At the HSE06 band edges on the r²SCAN+rVV10 line-up level, the short-circuited TiN(111)/Pca2_1-Hf0.5Zr0.5O2(001)/TiN(111) heterostructure with each electrode terminated by its N plane (8 cation planes thick, ordered alloy, rock-salt TiN strained to fit the film, abrupt single-domain model, polarization counted from cubic fluorite, with 1/2 O added and 1/2 H added for each outermost cation at its top interface, polarized toward the top interface) (remark: this method missed its lab check; an electrode reconstructed) shows an electron barrier Φe at the interface with negative bound polarization charge of 2.55 eV, an electron SBH at the interface on the head side of the polarization vector of 2.80 eV, a Schottky barrier for holes ΦBp (P away from the contact) of 3.21 eV and a Schottky barrier for holes ΦBp (P toward the contact) of 2.97 eV.